DFT results

Formula, Space group, Theory, Volume per atom [Å^3/atom]
ordered Mg0.4Zn0.6S, "C2, #5", GGA-PBEsol, 20.5